| formula | space group | system | method | remark | result |
|---|---|---|---|---|---|
| hcp iridium | - | - | r2SCAN meta-GGA | - | V_zz at the Ir nucleus 1.44 ×10²¹ V/m²; EFG asymmetry parameter η at the Ir site 0.00; magnitude of e²qQ/h at the Ir site 28.4 MHz; Ir NQR frequency ν_NQR (highest line) 14.2 MHz |
| monoclinic MgFeP4O12 | C2/c | temp. 300 K | r2SCAN+U | - | four-phonon share of heat-carrying phonon scattering in per cent 19; coherence contribution to lattice thermal conductivity in percent 16 |
| trigonal ordered AgGa0.5Al0.5O2 | P-3m1 | substitutional magnesium on the gallium site (MgGa), Δμ from equilibrium with the host's decomposition products | r2SCAN with HSE06 band edges | further charges may be stable | energy of defect formation with the Fermi level at the gap centre 0.97 eV |
| trigonal AgCoIrF6 | P-31c | - | r2SCAN+U | - | V_zz at the Ir nucleus -4.92 ×10²¹ V/m²; EFG asymmetry parameter η at the Ir site 0.00; magnitude of e²qQ/h at the Ir site 97.1 MHz; Ir NQR frequency ν_NQR (highest line) 48.5 MHz |